Formula & Space group & System & Method & Remark & Result \\
\hline
glassy InGaZnO4 & - & O atom (bonded to 2 In and 1 Ga; 3.71 Å from the defect) at an O vacancy holding two H (charge +2; as one H on metal and a hydroxyl; the missing O was bonded to 2 In, 1 Ga and 1 Zn; nearest metals In at 2.0 Å, Zn at 2.1 Å, Ga at 2.3 Å, In at 2.8 Å and Zn at 3.2 Å) & HSE06 on r2SCAN geometries & such values missed their lab check; a learned potential made the glass & ¹⁷O C_Q 5.80 MHz \\
gaseous CrOBr3 & - & name: tribromooxochromium & PBE0-D3(BJ)//ωB97X-D3(BJ) & not checked against measurements & EA_v 3.94 eV; adiabatic electron affinity (EA_a) 4.37 eV \\
bare Ru(0001) & - & reaction SiMe3(NHSiMe3) → hmds* + H* (by N-H scission; SiMe3(NHSiMe3) = hexamethyldisilazane), 1.01 nm² cell & optB88-vdW//r2SCAN+rVV10 & not checked against measurements & reaction energy with the products still adsorbed and the surface annealed, referenced to the separated reactants -0.56 eV \\
pristine TiN(100) & - & (1-ethyl-1,4-cyclohexadiene)(ethylbenzene)ruthenium adsorbed on a full inhibitor layer of butanethiol (bound by BuSH → C4H9S* + ½ H2; 5.6 per nm²), 1.78 nm² cell, gas at 10 Pa & transition-state theory on r2SCAN+rVV10 & not checked against measurements; the reference layer relaxed to a lower form; with estimated vibrations & lg θeq for molecular adsorption at 250 °C, with no reactions considered -11.1 \\
amorphous Ga2O3 & - & Ga atom (with a share of the trapped electrons; neighbours O at 1.90, 1.93, 2.08 and 2.19 Å; nearest metal Ga at 2.42 Å; 1.79 Å from the defect) at an O vacancy (charge 0; the missing O was bonded to 3 Ga; nearest metals Ga at 1.3 Å, Ga at 1.8 Å, Ga at 1.9 Å, Ga at 3.2 Å and Ga at 3.4 Å) & LAK ΔSCF on r2SCAN geometries & not checked against measurements; a learned potential made the glass; includes a lasting rearrangement of the glass & ΔBE(Ga 2p) relative to the Ga mean in the defect-free film -0.18 eV \\
YRh2B2C & I4/mmm, tetragonal & r2SCAN structure & PBEsol + Boltzmann transport with a constant mean free path & the same calculation in r2SCAN missed its lab check & apparent carrier density 1/(e·abs(⟨RH⟩)) at 295 K 2.33 ×10²² cm⁻³; Hall mobility per nm of mean free path at 295 K 2.06 cm² V⁻¹ s⁻¹ \\
sphalerite-structure Al0.83Sc0.17N:Gd (16.7 at.% of cations) & - & stress-free, one quasi-random Al32Sc8Gd8N48 cell & r2SCAN+rVV10 & - & effective coordination number of nitrogen 3.6; mean N bond length 1.963 angstrom \\
pristine NiAl(110) & - & Cl atom (in Cl5Si2; bonded to Si; one of 5 alike) of reacted Si2Cl6 (split into Cl5Si2 (on Ni) and Cl (on Al and Ni)), coverage 1.08 per nm² & r2SCAN+rVV10 & other products may be lower & Cl-Si bond distance 2.05 angstrom; perpendicular height above the outermost heavy atom of the adsorbate-free substrate 3.5 angstrom \\
model 2 of the a-SiO2/a-InGaZnO4 interface with a nearby O vacancy and added S & - & 1.2 Å into the amorphous InGaZnO4 from interface 1 & DFT-HSE06 & one site in one model & net spin polarization N↑ − N↓ in charge state 0 0.00 Bohr magnetons; minimum bond length at the S atom (S–Zn bond), charge state 0 2.213 angstrom; atomic charge of S in the intrinsic atomic orbital basis, charge state 0 -0.69 e \\
α-quartz SiO2 & P3221 & Cu on Si's site, charge +1, spin 2, about C2 symmetry, nucleus: O with 2 Si at 1.59 to 1.63 Å, 4.29 Å from the atom with the most spin, mean of 2 alike & DFT-HSE06 & a lower, rearranged state exists & site-projected net spin of p character (PAW sphere) 0.048 electrons \\
aqueous oxidation of the Si-H bond of SiH-H on an edge of a ten-atom cage cut from silicon and capped with H, as on a (100) face (a cluster model of silicon) by peracetic acid & - & 3 further explicit waters, etchant at 1 mol/L, an alternative to the lowest path found, one-step oxidation & LC-ωPBE-D3(BJ)/SMD//B3LYP-D4 & this method missed its lab check & overall free-energy barrier ΔG‡ (25 °C, largest climb from the reactants or any earlier minimum) 165.6 kJ/mol \\
TiB2 & P6/mmm & H trapped at a vacancy of B, H next to 1 B, including the vacancy's formation, H taken from H2 gas, removed B referred to the pure element & PBEsol on rescaled r2SCAN geometries & not checked against measurements & E_sol (no ZPE) 2.95 eV; solution energy including r2SCAN zero-point energy 3.01 eV \\